Calculated properties

- short-circuited RuO2(100)/Hf0.5Zr0.5O2(001)/RuO2(100) capacitor with a polar Pca2_1 film and O-terminated electrodes, 8 cation planes thick, ordered alloy, rutile RuO2 strained to fit the film, abrupt single-domain model, polarization counted from cubic fluorite, with 1/2 O removed for each outermost cation at its top interface, polarized away from the top interface, planes counted from the interface that the polarization points away from: r2SCAN+rVV10 (remark: not checked against measurements) density of states at the Fermi level in cation plane 1 0.035 per eV per cation, density of states at the Fermi level in cation plane 2 0.0019 per eV per cation, density of states at the Fermi level in cation plane 3 0.00014 per eV per cation, density of states at the Fermi level in cation plane 4 9.5e-06 per eV per cation, density of states at the Fermi level in cation plane 5 1.1e-05 per eV per cation, density of states at the Fermi level in cation plane 6 0.00015 per eV per cation
- shorted MIM structure with TaC(001) plates and a (001)-oriented Pca2_1 Hf0.5Zr0.5O2 insulator, 8 cation layers, ordered alloy, rock-salt TaC pseudomorphic to the film, abrupt, single domain, P = 0 for cubic fluorite, layers numbered from the interface the polarization points away from: r2SCAN+rVV10 (remark: not checked against measurements; the electrode is strained by up to 5.3%) density of states at the Fermi level in cation plane 1 0.023 per eV per cation, density of states at the Fermi level in cation plane 2 0.0010 per eV per cation, density of states at the Fermi level in cation plane 3 7e-05 per eV per cation, density of states at the Fermi level in cation plane 4 6.4e-06 per eV per cation, density of states at the Fermi level in cation plane 5 2.5e-05 per eV per cation, density of states at the Fermi level in cation plane 6 0.00032 per eV per cation
- a shorted capacitor of tetragonal (P4mm) BaTiO3 (001) between Pt(001) electrodes, 17 cation planes thick, ending in TiO2, fcc Pt strained to fit the film, abrupt single-domain model, with Hf in place of all the outermost cations at its top interface, polarized toward the top interface, reached by spontaneous reversal from the opposite polarity, planes counted from the interface that the polarization points away from: r2SCAN+rVV10 (remark: not checked against measurements) density of states at the Fermi level in cation plane 1 0.12 per eV per cation, density of states at the Fermi level in cation plane 2 0.0083 per eV per cation, density of states at the Fermi level in cation plane 3 0.0079 per eV per cation, density of states at the Fermi level in cation plane 4 0.00018 per eV per cation, density of states at the Fermi level in cation plane 5 0.00033 per eV per cation, density of states at the Fermi level in cation plane 6 4.9e-06 per eV per cation
- short-circuited TiN(111)/ZrO2(100)/TiN(111) heterostructure with N-terminated TiN and with ZrO2 in the tetragonal P42/nmc phase, 8 cation planes thick, clamped to the polar phase's lattice, pseudocubic indices, fourfold axis in the plane along the polar phase's long axis, rock-salt TiN strained to fit the film, abrupt single-domain model, planes counted from an interface, mean of both sides: r2SCAN+rVV10 (remark: not checked against measurements; an electrode reconstructed) density of states at the Fermi level in cation plane 1 0.0089 per eV per cation, density of states at the Fermi level in cation plane 2 7.95e-05 per eV per cation, density of states at the Fermi level in cation plane 3 5.3e-06 per eV per cation, density of states at the Fermi level in cation plane 4 5e-07 per eV per cation